First-principles data

* Ca4BiO13P3 [P2_1/m]: r2SCAN shifted to the HSE06 gap static refractive index n(0) 1.77, high-frequency dielectric constant 3.12, index of refraction at 589 nm 1.79, zero-frequency electronic birefringence Δn(0) 0.042, birefringence (λ = 589 nm) 0.046, Abbe no. 48
* SnCdNaKS4 [I-4]: r2SCAN+rVV10 shifted to the HSE06 gap static refractive index n(0) 2.14, high-frequency dielectric constant 4.56, index of refraction at 589 nm 2.24, zero-frequency electronic birefringence Δn(0) 0.121, birefringence (λ = 589 nm) 0.127, Abbe no. 14
* NaEu(C2O4)(SO3)·3H2O [P-1]: r2SCAN+rVV10 shifted to the HSE06 gap static refractive index n(0) 1.69, high-frequency dielectric constant 2.85, index of refraction at 589 nm 2.02, zero-frequency electronic birefringence Δn(0) 0.088, birefringence (λ = 589 nm) 0.526, lowest photon energy with direct absorption coefficient α_dir ≥ 1 μm⁻¹ 2.22 eV
* defect stannite zinc thiogallate: r2SCAN shifted to the HSE06 gap static refractive index n(0) 2.34, high-frequency dielectric constant 5.46, index of refraction at 589 nm 2.44, zero-frequency electronic birefringence Δn(0) 0.018, birefringence (λ = 589 nm) 0.020, Abbe no. 18